Simulation summary

BaMg2Sb2 in P-3m1 by DFT-r2SCAN -> volumetric mass density 4.39 g/cm^3, E_compound − E_competing phases -112 meV atom⁻¹, E_coh 3.07 eV/atom [experimental value: density 4.47 g/cm³ (Al2CaSi2 type, X-ray density)]
NaO6SiSrV in F-43m by DFT-r2SCAN -> volumetric mass density 4.78 g/cm^3, E_compound − E_competing phases 193 meV atom⁻¹, E_coh 5.63 eV/atom